Computed values

## Sc$_{3}$Sb$_{3}$SeS$_{2}$Te$_{6}$, 2D slab
DFT-PBEsol results
remark: doubtful: the cell and its end members may not have kept one structure
energy of mixing from ScSbSeTe2 and ScSbSTe2 as such sheets: 1.052 meV/atom

## Sc$_{3}$Sb$_{3}$Se$_{2}$STe$_{6}$, 2D slab
DFT-PBE results
remark: doubtful: it includes the strain energy of another functional's geometry
energy of mixing from ScSbSeTe2 and ScSbSTe2 as such sheets: 0.216 meV/atom